First-principles data

4H-carborundum (P6$_{3}$mc, hexagonal), Ge$_{Si}$-Be$_{Si}$ pair, 4H polytype, charge -1, spin 1/2, on the hexagonal site of Si and the hexagonal site of Si, about C1 symmetry, nucleus: Ge with 4 C at 1.94 to 1.98 Å, part of the defect, 4.84 Å from the atom with the most spin
functional: PBEsol on HSE06 geometries
remark: the isotropic part lacks core polarization
⁷³Ge Fermi contact hyperfine interaction: 1.26 MHz
anisotropic ⁷³Ge hyperfine coupling constant b (A∥ = a + 2b): -1.65 MHz